First-principles data

[HISS] •As(Ga2As) dangling bond near the Al2O3/GaAs(001) interface with As termination, 1.2 Å into the GaAs from interface 1, the upper As-terminated (001) face of GaAs against Al2O3, total charge 0, reaction: among the atoms of As• + HCl, a step that breaks Cl-H and forms As-H (remark: one path at one site in one model; a more direct path may be much lower; not checked against measurements): forward energy barrier = 0.07 eV, backward barrier = 2.03 eV
[HSE06] SiO2 on Si(001) (model 3), Si dangling bond (backed by three Si, a centre of the Pb family) near the interface, 0.9 Å into the Si from interface 1, total charge 0, reaction: Si-H + HF → Si-F + H2 (remark: one path at one site in one model; not checked against measurements): forward energy barrier = 1.63 eV
[HSE06] Si•(Si₂Ge) dangling bond near the HfO2/SiO2/Si0.75Ge0.25(001) interface with the Si0.75Ge0.25 held to the Si in-plane lattice, 0.4 Å into the Si0.75Ge0.25 from interface 1, the upper (001) face of Si0.75Ge0.25 against SiO2, total charge 0, reaction: Si-H + H′2 → Si-H′ + HH′ (remark: one path at one site in one model; more than one step, with one saddle converged; this method missed its lab check): forward energy barrier = 2.80 eV, backward barrier = 2.45 eV
[HISS] dangling bond on an O atom bonded to two Al, near the interface between amorphous Al2O3 and 1L MoS2, 1.2 Å into the amorphous Al2O3 from interface 1, total charge 0, reaction: O-H → bare O + H on a nearby anion (remark: one path at one site in one model; not checked against measurements): forward energy barrier = 0.17 eV
[RPBE] regular Si-O bond near the interface of Al2O3 on Si(001), 0.0 Å into the Si from interface 1, the upper (001) face of Si against Al2O3, total charge 0, reaction: Si-O + HF → Si-F + H-O (remark: one path at one site in one model; not checked against measurements): forward energy barrier = 2.17 eV, backward barrier = 0.83 eV, reaction energy (negative = exothermic) = 1.35 eV
[HISS] an N dangling bond (backed by three Ga) near the interface of Al2O3 on GaN(0001), 1.0 Å into the GaN from interface 2, the N face, (000-1), of GaN against Al2O3, total charge 0, reaction: N-H → bare N + H on a nearby anion (remark: one path at one site in one model; not checked against measurements): forward energy barrier = 1.65 eV, backward barrier = 0.12 eV, reaction energy (negative = exothermic) = 1.53 eV
[RPBE] threefold-coordinated Ge with two O and one Ge neighbours and an unpaired dangling bond, near the GeO2/Ge(001) interface (model 2), 1.1 Å into the amorphous GeO2 from interface 1, total charge 0, reaction: Ge-H → H in one of that atom's back bonds (remark: one path at one site in one model; the bonds that change differ from those named; not checked against measurements): forward energy barrier = 1.36 eV, backward barrier = 0.72 eV, reaction energy (negative = exothermic) = 0.64 eV
[r²SCAN] interfacial O vacancy in Al-doped HfO2/SiO2 on Si(001), 2.3 Å into the amorphous SiO2 from interface 2, the first interface of SiO2 with HfO2, total charge 0, reaction: Si-Si + H2 → Si-H + H-Si (remark: one path at one site in one model; not checked against measurements): forward energy barrier = 1.82 eV, backward barrier = 2.74 eV, reaction energy (negative = exothermic) = -0.91 eV